[SevenNet-0 (machine-learned potential)] trigonal ordered Hg0.5Zn0.5Se0.5Te0.5 (P3m1, No. 156), (11-20) face, 10.7 Å film: surface energy γ = 0.08 J m⁻²
[DFT-r2SCAN] tetragonal Co4 Fe3 Ni1 Pt2 (P4mm, No. 99), neutral nickel vacancy, 40-atom cell, from the pure elements: defect formation energy = 0.78 eV
[HLE16] monoclinic Bi2 F8 Fe1 (C2/m, No. 12): largest local magnetic moment (spin contribution) = 3.738 μB
[DFT-PBEsol] PuCoC2 (Amm2), (010) surface, 4.5 Å film: DOS within ~0.2 eV of EF = 1.914 states/eV per atom, spin polarisation of the electronic states near the Fermi level = 92.38 %, largest local magnetic moment (spin contribution) = 4.401 μB